Calculated properties

a (110)-oriented cubic VWMoRu surface in No. 216 (slab thickness = 6.5 Å) was studied in DFT (PBEsol), where its surface energy per unit area equals 3.1 J/m2. Within r2SCAN meta-GGA, the (11-20) surface of Cr2Mn in P-3m1 (9.8 Å film) is found to have a surface energy per unit area of 3.5 J/m2. a (100)-oriented tetragonal ThCuAsO surface in No. 129 (slab thickness = 5.9 Å) was studied in r2SCAN meta-GGA, where its surface energy per unit area equals 1.5 J/m2. Within MACE-MPA-0+D3(BJ) (machine-learned potential), the (010) surface of Hg2Zn3Se4Te in R3m (4.2 Å film) is found to have a surface energy per unit area of 0.3 J/m2. Within r²SCAN+SOC, a (100)-oriented orthorhombic VRh surface in No. 65 (slab thickness = 14.4 Å) is found to have a surface energy per unit area of 3.1 J/m2. a (11$\bar{2}$0)-oriented trigonal BaBePH surface in No. 156 (slab thickness = 13.9 Å) was studied in r²SCAN+D4, where its surface energy per unit area equals 0.7 J/m2. a (010)-oriented monoclinic ordered Ba$_{0.2}$Sr$_{0.8}$O surface in No. 12 (slab thickness = 3.7 Å) was studied in DFT-LDA (remark: doubtful: it includes the strain energy of another functional's geometry), where its surface energy per unit area equals 1.1 J/m2. a (110)-oriented tetragonal La$_{3}$Zn$_{2}$Al surface in No. 123 (slab thickness = 13.0 Å) was studied in HISS+SOC (remark: doubtful: it includes the strain energy of another functional's geometry), where its surface energy per unit area equals 0.8 J/m2. Within PET-OMat-S+D3(BJ) (machine-learned potential), a (010)-oriented orthorhombic RhAsS surface in No. 29 (slab thickness = 11.5 Å) is found to have a surface energy per unit area of 1.8 J/m2. a (11$\bar{2}$0)-oriented rhombohedral LaYSeS surface in No. 160 (slab thickness = 4.0 Å) was studied in HSE06 hybrid DFT (remark: doubtful: it includes the strain energy of another functional's geometry), where its surface energy per unit area equals 1.0 J/m2. Within optB86b-vdW, a (110)-oriented monoclinic IrSbAs surface in No. 14 (slab thickness = 8.5 Å) (remark: doubtful: it includes the strain energy of another functional's geometry) is found to have a surface energy per unit area of 1.8 J/m2. Within DFT (PBEsol), a (0001)-oriented rhombohedral NbCo$_{2}$Ni surface in No. 166 (slab thickness = 6.2 Å) is found to have a surface energy per unit area of 3.1 J/m2.